We ran RPBE on the (112) surface plane of tetragonal Ni4Be3Ge in P4/mmm, #123 and found that its adsorption energy of N by RPBE is -0.48 eV.
We ran r2SCAN+rVV10 on the (11-20) surface plane of rhombohedral CdGaSbTe in R3m, #160 and found that its ionization energy is 5.11 eV.
We ran HSE06 on In4Se3S2 in P3m1 and found that its calculated band gap is 1.18 eV.
We ran HSE06 on tetragonal ZnSb2 in P43212, #96 and found that its net magnetic moment is 0.00 μB/atom.
When SrCa3V4O12 in Pm is calculated with r2SCAN+U, the formation energy is -2.94 eV/atom.
When interstitial Fe in TiS2 in R-3m is calculated with r2SCAN+rVV10, against HSE06's band edges, the defect's deepest level, from the nearer band edge is 0.22 eV.
We ran r²SCAN on tetragonal Pd4Au5 in I4/mmm, #139 and found that its formation energy is -0.10 eV/atom.
We ran r²SCAN on the (11-22) surface plane of hexagonal Zr10Ga3Sb3 in P-62m, #189 and found that its surface energy is 1.62 J/m2.
When the (20-1) surface of Fe5Co4Ge in C2/m is calculated with r²SCAN, the surface energy is 2.53 J/m2.
We ran r²SCAN on a neutral Zn-site vacancy in tetragonal NaZnP in P4/nmm, #129 and found that its change of the net moment by a vacancy is 0.00 μB.
We ran r2SCAN+rVV10 on KPb3Te4 in Cmmm and found that its net magnetic moment is 0.00 μB/atom.
We ran r²SCAN on hexagonal Zr4AlC3 in P63/mmc, #194 and found that its density is 5.81 g/cm³, its energy above competing phases is 16 meV/atom, its cohesive energy is 7.04 eV/atom and its states at Fermi level is 0.18 per eV per atom.
We ran r²SCAN on scheelite calcium chromate and found that its net magnetic moment is 0.00 μB/atom.
We ran r²SCAN on the (211) surface plane of tetragonal Ce3In4Ge in I4/mcm, #140 and found that its adsorption energy of whole NH3 in r2SCAN is -1.00 eV.
We ran the study of a defect (r2SCAN, against HSE06's band edges) on interstitial N in wurtzite ZnO in P63mc and found that its defect's formation energy in mid-gap, under the growth that favours it is 4.68 eV and its interstitial's formation energy in mid-gap, from its element is 3.65 eV.
When orthorhombic Tb2CrSbO7 in Imma, #74 is calculated with r2SCAN+U (remark: 4f moments left out; the magnetic order is undecided), the net magnetic moment is 0.27 μB/atom.
When tetragonal Ag2CuTaTe4 in P-42m, #111 is calculated with r²SCAN, the density is 6.52 g/cm³, the energy above competing phases is -3 meV/atom and the cohesive energy is 3.63 eV/atom.
We ran r2SCAN0 on Hf7TcO16 in Fm-3m and found that its density is 10.57 g/cm³ and its energy above competing phases is 131 meV/atom.
When tetragonal BaNd2Cr2O7 in I4/mmm, #139 is calculated with r²SCAN, the volume is 12.8 Å³/atom.
When the (110) surface plane of monoclinic Bi4Sb2S9 in C2/c, #15 is calculated with r2SCAN+rVV10 (remark: perhaps lowered by a distortion), the surface energy is 0.30 J/m2.
We ran r2SCAN+rVV10 on rhombohedral SnSbTe3 in R3m, #160 and found that its density is 6.45 g/cm³, its energy above competing phases is 10 meV/atom, its cohesive energy is 2.93 eV/atom and its states at Fermi level is 0.52 per eV per atom.
Experimentally, NaPO3 (rhombic) has a formation enthalpy of -1220 kJ/mol (298 K). When triclinic sodium metaphosphate in P-1, #2 is calculated with r2SCAN0, the formation energy is -2.45 eV/atom.
When monoclinic Ba2CoO4 in P21/c, #14 is calculated with r2SCAN+U, by a search for non-collinear orders, the net moment with spins free to turn is 0.00 μB per formula unit.
When the (110) surface plane of tetragonal ordered Mg0.8Cd0.2Ag in P4/mmm, #123 is calculated with r²SCAN, the work function is 4.16 eV.